When one Ar atom in silicon-rich hydrogenated amorphous silicon nitride (SiN:H) with 13% H (modelled as Si52N56H16) (at one cell's lowest site, centred 2.22 Å from the nearest atom of the undisturbed glass, closest contact Ar to H 2.39 Å) is calculated with r²SCAN on r²SCAN+rVV10 geometries (remark: not checked against measurements; the glass is a bond-switching model), the solution energy (relative to the free gas, negative if bound) is 0.41 eV. When dissociation of adsorbed NiHCl into NiCl* and H* on Al-terminated Ni2Al3(10-11) is calculated with RPBE//rev-vdW-DF2, the activation barrier relative to the adsorbed reactant is 0.34 eV. We ran rev-vdW-DF2 on the band of the antisymmetric Si-H stretch of SiH3 bonded to C (mixed with the antisymmetric Si-H stretch of SiH3 bonded to Si; one mode per cell) at the reacting site after the step Si2H6(g) → SiH3* + SiH3* (at the two atoms of one dimer (bare Si and bare C)) on otherwise H-terminated Si(001)-2×1 (computational cell 2.4 nm² in area) (remark: not checked against measurements; the product may have lower forms) and found that its IR intensity per cell with the field normal to the surface is 0.1 km/mol. When the fragmentation of surface-bound CHCHCCHCHCHC into CHCCHCHCHC and CH adsorbates on NiSi(010) (Ni and Si in the terminating layer, unit cell edges b < a < c) is calculated with rev-vdW-DF2 (remark: not checked against measurements; the surface itself rearranges), the energy of reaction with all species adsorbed separately is 0.41 eV.